Calculated properties

At the r2SCAN+rVV10 level, hexagonal InGaO3(0001) with a layered LiNbO2(0001) overlayer shows a work of separation of 1.13 J/m², a shortest distance across of 1.87 Å and an interface dipole of -1.98 eV.